Simulation summary

## C2I4O2Pt2 (C2/c, No. 15)
evGW@r2SCAN results
calculated E_gap: 3.88 eV

## Pb3HgSe4 (P1)
HSE06 results
calculated E_gap: 1.01 eV

## silver aluminum silicide Ag9Al5Si (R3, No. 146)
r2SCAN results
calculated E_gap: 0.00 eV

## CdHg2Zn2S5 (C2221)
HSE06 results
calculated E_gap: 1.50 eV

## Ba8Sn3GeP8 (P1, No. 1), -2.4% (001) biaxial strain
r2SCAN-L results
calculated E_gap: 0.51 eV

## AgCo4Ni3 (P3m1), -2.25% biaxial strain in the (0001) plane
r2SCAN results
calculated E_gap: 0.00 eV

## MnPt2Co3 (C2/m), -0.75% uniaxial strain along [010]
HISS results
calculated E_gap: 0.00 eV

## magnesium cadmium mercury selenide MgCdHg2Se4 (I-42m, No. 121), +3% (110) biaxial strain
HSE06 results
calculated E_gap: 0.85 eV

## B6NP5 (Pmm2, No. 25)
HSE06 results
calculated E_gap: 1.71 eV

## AgAlSiTe4 (I-4, No. 82), uniaxial [001] strain of +2.4%, laterally clamped
HSE06 results
calculated E_gap: 2.04 eV

## AgSi2As3 (Cc)
HSE06 results
calculated E_gap: 0.51 eV

## Sc2In3YP6 (P3m1)
LDA results
calculated E_gap: 0.00 eV